MACE-MPA-0 (machine-learned potential) run on B2 CoAl (110), slab thickness = 18.1 Å finished: surface energy per unit area = 2.10 J/m2
PW91 run on S-MgCuAl₂ (001), slab thickness = 10.7 Å (remark: doubtful: it includes the strain energy of another functional's geometry) finished: surface energy per unit area = 1.37 J/m2
GGA-PBE run on TiNbAlC in P-3m1, (10-10) surface, 10.6 Å film (remark: doubtful: it includes the strain energy of another functional's geometry) finished: surface energy per unit area = 2.75 J/m2
GGA-PBE run on N4 Nb1 Ti3 (100) in I4/mmm, slab thickness = 8.6 Å finished: surface energy per unit area = 1.26 J/m2
PET-MAD-S 1.6 (machine-learned potential) run on hcp Ru (0001), slab thickness = 17.0 Å finished: surface energy per unit area = 2.74 J/m2
GGA-PBE run on Si2CN4 in Aea2, (100) surface, 13.8 Å film finished: surface energy per unit area = 1.21 J/m2
GGA-PBE run on Ga3Al2P2As3 in R3m, (11-20) surface, 6.0 Å film finished: surface energy per unit area = 0.71 J/m2
PET-OMat-S (machine-learned potential) run on MnAu4 in I4/m, (110) surface, 9.1 Å film finished: surface energy per unit area = 1.00 J/m2
GGA-PBEsol run on Cu1 Ni1 S2 Se2 (110) in P2/m, slab thickness = 11.6 Å finished: surface energy per unit area = 0.31 J/m2
GGA-PBE run on Ga4 Ni3 (001) in C2/m, slab thickness = 13.9 Å finished: surface energy per unit area = 1.07 J/m2
WC run on rocksalt MgO (001), slab thickness = 6.3 Å (remark: doubtful: it includes the strain energy of another functional's geometry) finished: surface energy per unit area = 0.97 J/m2; vs expt.: surface energy = 1.2 J/m² ((001) face, extrapolated to 0 K)
GGA-PBEsol run on As3 Cd4 Cs1 (11-20) in R-3m, slab thickness = 11.2 Å finished: surface energy per unit area = 0.39 J/m2